First-principles data

When the aqueous half-reaction [Pt(OH)4(H2O)2] + 2 H⁺ + 2 e⁻ ⇌ [Pt(OH)2(H2O)2] + 2 H2O is calculated with r²SCAN-D4/SMD//B3LYP-D4 with no outer waters (remark: the same calculation in ωB97M-V/SMD missed its lab check; the method's mean absolute error on like measurements is 0.26 V), the standard redox potential (vs. SHE) is 0.75 V.
We ran ωB97M-V/SMD//B3LYP-D4 with 12 explicit outer waters on the aqueous half-reaction [MoO2F2(H2O)2] + e⁻ ⇌ [MoOF2(OH)2]⁻ + H2O (remark: the method's mean absolute error on like measurements is 0.19 V) and found that its standard redox potential (vs. SHE) is 0.11 V.
When the aqueous half-reaction [RuF(OH)2(H2O)3]⁺ + H⁺ + e⁻ ⇌ [RuF(OH)(H2O)4]⁺ is calculated with PBE0-D3(BJ)/SMD//B3LYP-D4 with 12 explicit outer waters (remark: the method's mean absolute error on like measurements is 0.19 V), the standard redox potential (vs. SHE) is 0.87 V.
When the aqueous half-reaction [VO2F2]⁻ + H2O + H⁺ + e⁻ ⇌ [VOF2(OH)(H2O)]⁻ is calculated with r²SCAN-D4/SMD//B3LYP-D4 with no outer waters (remark: the same calculation in ωB97M-V/SMD missed its lab check; the method's mean absolute error on like measurements is 0.26 V), the standard redox potential (vs. SHE) is -0.04 V.
When the aqueous half-reaction [Cu(C7H3NO4)(H2O)2] + e⁻ ⇌ [Cu(C7H3NO4)(H2O)]⁻ + H2O (ligand, in any protonation state: dipicolinate) is calculated with ωB97M-V/SMD//B3LYP-D4 with no outer waters and a literature proton hydration energy (remark: this method missed its lab check; the method's mean absolute error on like measurements is 0.49 V), the standard redox potential (vs. SHE) is 0.04 V.
We ran r²SCAN-D4/SMD//B3LYP-D4 with no outer waters on the aqueous half-reaction [MoOF5]⁻ + H⁺ + e⁻ ⇌ [MoF5(OH)]⁻ (remark: the same calculation in ωB97M-V/SMD missed its lab check; the method's mean absolute error on like measurements is 0.26 V) and found that its standard redox potential (vs. SHE) is -0.25 V.
We ran ωB97M-V/C-PCM//B3LYP-D4 with no outer waters and a literature proton hydration energy on the aqueous half-reaction [MoF5(H2O)] + e⁻ ⇌ [MoF5(H2O)]⁻ (remark: the same calculation in ωB97M-V/SMD missed its lab check) and found that its standard redox potential (vs. SHE) is 1.26 V.
We ran ωB97M-V/C-PCM//B3LYP-D4 with no outer waters and a literature proton hydration energy on the aqueous half-reaction [MoO2(H2O)4]²⁺ + e⁻ ⇌ [MoO(OH)2(H2O)3]⁺ (remark: the same calculation in ωB97M-V/SMD missed its lab check) and found that its standard redox potential (vs. SHE) is 1.61 V.
We ran PBE0-D3(BJ)/SMD//B3LYP-D4 with no outer waters on the aqueous half-reaction [RuO(H2O)5]²⁺ + H⁺ + e⁻ ⇌ [Ru(OH)(H2O)5]²⁺ (remark: the same calculation in ωB97M-V/SMD missed its lab check; the method's mean absolute error on like measurements is 0.38 V) and found that its standard redox potential (vs. SHE) is 1.04 V.
We ran ωB97M-V/C-PCM//B3LYP-D4 with no outer waters on the aqueous half-reaction [PtCl3(OH)3]²⁻ + 2 H⁺ + 2 e⁻ ⇌ [PtCl3(OH)]²⁻ + 2 H2O (remark: the same calculation in ωB97M-V/SMD missed its lab check) and found that its standard redox potential (vs. SHE) is 1.18 V.
When the aqueous half-reaction [Cu(NH3)(H2O)4]²⁺ + e⁻ ⇌ [Cu(NH3)(H2O)2]⁺ + 2 H2O is calculated with r²SCAN-D4/SMD//B3LYP-D4 with 12 explicit outer waters (remark: the method's mean absolute error on like measurements is 0.30 V), the standard redox potential (vs. SHE) is 0.04 V.
We ran r²SCAN-D4/SMD//B3LYP-D4 with 12 explicit outer waters on the aqueous half-reaction [MoF3(OH)(H2O)2] + e⁻ ⇌ [MoF3(OH)(H2O)2]⁻ (remark: the method's mean absolute error on like measurements is 0.30 V) and found that its standard redox potential (vs. SHE) is -0.26 V.
When the aqueous half-reaction [Co(OH)(H2O)5]²⁺ + H⁺ + e⁻ ⇌ [Co(H2O)6]²⁺ is calculated with r²SCAN-D4/SMD//B3LYP-D4 with 12 explicit outer waters (remark: the method's mean absolute error on like measurements is 0.30 V), the standard redox potential (vs. SHE) is 1.07 V.
We ran LC-ωPBE-D3(BJ)/SMD//B3LYP-D4 with no outer waters and a literature proton hydration energy on the aqueous half-reaction [Cu(C4H4NO2)(H2O)4]⁺ + e⁻ ⇌ [Cu(C4H4NO2)(H2O)] + 3 H2O (ligand, in any protonation state: succinimidate) (remark: the same calculation in ωB97M-V/SMD missed its lab check; the method's mean absolute error on like measurements is 0.44 V) and found that its standard redox potential (vs. SHE) is 0.71 V.
When the aqueous half-reaction [Sn(OH)4(H2O)2] + 2 H⁺ + 2 e⁻ ⇌ [Sn(OH)2(H2O)] + 3 H2O is calculated with ωB97M-V/C-PCM//B3LYP-D4 with no outer waters (remark: the same calculation in ωB97M-V/SMD missed its lab check), the standard redox potential (vs. SHE) is 0.29 V.
We ran ωB97M-V/C-PCM//B3LYP-D4 with no outer waters and a literature proton hydration energy on the aqueous half-reaction [Sn(H2PO4)(OH)3(H2O)2] + 2 e⁻ ⇌ [Sn(HPO4)(OH)2]²⁻ + 3 H2O (ligand, in any protonation state: phosphate) (remark: the same calculation in ωB97M-V/SMD missed its lab check) and found that its standard redox potential (vs. SHE) is -0.05 V.
When the aqueous half-reaction [Au(H2O)4]³⁺ + 2 e⁻ ⇌ [Au(H2O)2]⁺ + 2 H2O is calculated with ωB97M-V/SMD//B3LYP-D4 with 12 explicit outer waters plus a DLPNO-CCSD(T) correction found without them (remark: the method's mean absolute error on like measurements is 0.09 V), the standard redox potential (vs. SHE) is 1.51 V.
When the aqueous half-reaction [Ru(OH)(H2O)5]²⁺ + H⁺ + e⁻ ⇌ [Ru(H2O)6]²⁺ is calculated with ωB97M-V/C-PCM//B3LYP-D4 with no outer waters (remark: the same calculation in ωB97M-V/SMD missed its lab check), the standard redox potential (vs. SHE) is 0.98 V.
When the aqueous half-reaction [Mn(HO2)2(H2O2)(OH)(H2O)2] + e⁻ ⇌ [Mn(HO2)3(H2O)3]⁻ (ligand, in any protonation state: peroxide) is calculated with ωB97M-V/SMD//B3LYP-D4 with no outer waters and a literature proton hydration energy (remark: this method missed its lab check; the method's mean absolute error on like measurements is 0.49 V), the standard redox potential (vs. SHE) is 0.01 V.
We ran PBE0-D3(BJ)/SMD//B3LYP-D4 with 12 explicit outer waters on the aqueous half-reaction [MoO2F3(H2O)]⁻ + H⁺ + e⁻ ⇌ [MoOF3(OH)(H2O)]⁻ (remark: the method's mean absolute error on like measurements is 0.19 V) and found that its standard redox potential (vs. SHE) is 0.22 V.
When the aqueous half-reaction [Fe(CN)3(H2O)3] + e⁻ ⇌ [Fe(CN)3(H2O)3]⁻ (ligand, in any protonation state: cyanide) is calculated with ωB97M-V/SMD//B3LYP-D4 with 12 explicit outer waters (remark: the method's mean absolute error on like measurements is 0.19 V; a species may have a lower form), the standard redox potential (vs. SHE) is 0.61 V.
We ran r²SCAN-D4/SMD//B3LYP-D4 with no outer waters and a literature proton hydration energy on the reduction half-cell [SnF3(H2O)3]⁺ + 2 e⁻ ⇌ [SnF3]⁻ + 3 H2O (aqueous) (remark: the same calculation in ωB97M-V/SMD missed its lab check; the method's mean absolute error on like measurements is 0.26 V) and found that its standard redox potential (vs. SHE) is 0.38 V.
When the 2-electron reduction of aqueous [SnCl3(OH)2(H2O)]⁻ to [SnCl3]⁻ with uptake of 2 H⁺ and loss of 3 H2O is calculated with ωB97M-V/C-PCM//B3LYP-D4 with no outer waters (remark: the same calculation in ωB97M-V/SMD missed its lab check), the standard redox potential (vs. SHE) is 0.48 V.
When the aqueous half-reaction [SnF4(OH)2]²⁻ + 2 H⁺ + 2 e⁻ ⇌ [SnF4]²⁻ + 2 H2O is calculated with ωB97M-V/SMD//B3LYP-D4 with 12 explicit outer waters plus a DLPNO-CCSD(T) correction found without them (remark: the method's mean absolute error on like measurements is 0.09 V), the standard redox potential (vs. SHE) is -0.04 V.